At the DFT (PBEsol) level, palladium (#229) (remark: doubtful: it includes the strain energy of another functional's geometry) shows a structural energy difference ΔE relative to the hcp phase of 23.14 meV/atom.
According to DFT (LDA), titanium (#225) (remark: doubtful: it includes the strain energy of another functional's geometry) has a structural energy difference ΔE relative to the hcp phase of 52.88 meV/atom.
According to PET-OMAD-S (machine-learned potential), bcc platinum has a structural energy difference ΔE relative to the hcp phase of 53.44 meV/atom.
At the TPSS level, bcc Fe (Im-3m) (started as Fmmm) (remark: doubtful: it includes the strain energy of another functional's geometry) shows a structural energy difference ΔE relative to the hcp phase of -280.9 meV/atom.